Calculated properties

W(110)-(2×1)-O (θ = 1/2, 3-fold hollow sites), Mo atom (in ClMoO2; bonded to 2 O and Cl, and to 2 W of the surface) of reacted MoO2Cl2 (split into ClMoO2 (on W) and Cl (on W)), θ = 0.88 nm⁻² | r2SCAN ΔSCF on r2SCAN+rVV10 geometries (remark: not checked against measurements; other products may be lower; less sure for a transition metal in a compound) | Mo 3d5/2 CLS (reference: Mo bonded to 2 O and 2 Cl in MoO₂Cl₂ gas, adsorbate-free surface WF added): -5.52 eV | ΔEB(Mo 3d5/2), initial-state part (vs. Mo bound to 2 O and 2 Cl in gas-phase MoO₂Cl₂, adsorbate-free surface WF added): -1.56 eV | final-state (screening) part of the Mo 3d5/2 shift (relative to Mo bonded to 2 O and 2 Cl in gaseous MoO2Cl2, after adding the adsorbate-free surface's work function): -3.96 eV
wurtzite ZnO(101̄0) face after fluorination to 11.9 F atoms per nm², Mo atom (bonded to 2 O and 2 Cl, and to O and F of the surface) of intact adsorbed MoO2Cl2, θ = 0.75 nm⁻² | r2SCAN ΔSCF on r2SCAN+rVV10 geometries (remark: not checked against measurements; the surface is metastable, as it has a lower form; partly dissociated, with a bond stretched by over 18%; at best metastable, as a reacted form is lower; a bond of the surface opens; less sure, as electrons probably drifted into a level that the hole pulls down; functionals disagree widely; less sure for a transition metal in a compound) | Mo 3d5/2 binding energy shift with respect to Mo bound to 2 O and 2 Cl atoms in gaseous MoO₂Cl₂: -0.46 eV | ΔBE_final(Mo 3d5/2) (screening term, vs Mo bonded to 2 O and 2 Cl in gas-phase MoO₂Cl₂): -1.94 eV
Ge(111):H with a single H on every topmost Ge atom, Mo atom (in ClMoO2; bonded to 2 O and Cl, and to Ge of the surface) of the adsorbed product of the step Ge-H* + MoO2Cl2 → Ge-MoO2Cl* + HCl, θ = 0.80 nm⁻² | HSE06 ΔSCF on r2SCAN+rVV10 geometries (remark: not checked against measurements; the product may have lower forms; less sure, as electrons probably drifted into a level that the hole pulls down; less sure for a transition metal in a compound) | Mo 3d5/2 binding energy shift with respect to Mo bound to 2 O and 2 Cl atoms in gaseous MoO₂Cl₂: -4.33 eV
hydroxylated α-cristobalite SiO₂(101) (single silanols, 4.9 OH/nm²), Mo atom (in a molecule with no bond to the surface; bonded to 12 C) of intact adsorbed Mo(C6H6)2, θ = 0.61 nm⁻² | HSE06 ΔSCF on r2SCAN+rVV10 geometries (remark: not checked against measurements; less sure for a transition metal in a compound) | Mo 3d5/2 BE shift from Mo with 12 bonded C neighbors in Mo(C₆H₆)₂ vapor: 0.16 eV
am-Al₂O₃ with a surface OH concentration of 7.2 per nm², Mo atom (bonded to 5 Cl, and to O of the surface) of intact adsorbed MoCl5, θ = 0.90 nm⁻² | r2SCAN ΔSCF on r2SCAN+rVV10 geometries (remark: not checked against measurements; one small patch, and a learned potential made the glass; the surface is metastable, as it has a lower form; less sure, as electrons probably drifted into a level that the hole pulls down; about the mean of a spin-split line; less sure for a transition metal in a compound) | Mo 3d5/2 chemical shift relative to Mo bonded to 6 C in gas-phase hexacarbonylmolybdenum(0): 2.34 eV | final-state (screening) part of the Mo 3d5/2 shift (relative to Mo bonded to 6 C in gaseous hexacarbonylmolybdenum): -1.18 eV
pristine (110) facet of rutile-type TiO₂, Mo atom (in F4Mo; bonded to 4 F, and to 2 O of the surface) of reacted MoF6 (split into F4MoO (with O from the slab, on O and Ti) and 2 × F (on Ti)), θ = 0.87 nm⁻² | r2SCAN ΔSCF on r2SCAN+rVV10 geometries (remark: not checked against measurements; other products may be lower; less sure, as electrons probably drifted into a level that the hole pulls down; less sure for a transition metal in a compound) | Mo 3d5/2 BE shift from Mo with 6 bonded F neighbors in MoF₆ vapor: -4.67 eV | final-state relaxation contribution to the Mo 3d5/2 chemical shift from molybdenum bonded to 6 fluorine atoms in the free MoF₆ molecule: -1.88 eV
pristine Ir(111), Mo atom (in Cl3Mo; bonded to 3 Cl, and to 3 Ir of the surface) of the adsorbed product of the step MoCl4* → MoCl3* + Cl* (earlier: MoCl5 dissociates at its bond to Cl), θ = 0.98 nm⁻² | RPBE ΔSCF on r2SCAN+rVV10 geometries (remark: not checked against measurements; the product may have lower forms; less sure for a transition metal in a compound) | Mo 3d5/2 core-level shift vs. Mo bonded to 6 C in gaseous molybdenum hexacarbonyl (adsorbate-free surface work function added): -0.79 eV
bare Mo(110), Mo atom (bonded to 6 C, and to 4 Mo of the surface) of intact adsorbed Mo(C6H6)2, coverage 0.89 per nm² | RPBE ΔSCF on r2SCAN+rVV10 geometries (remark: not checked against measurements; partly dissociated, with a bond stretched by over 18%; less sure for a transition metal in a compound) | Mo 3d5/2 BE shift from Mo with 12 bonded C neighbors in Mo(C₆H₆)₂ vapor (WF of the adsorbate-free surface added): -0.48 eV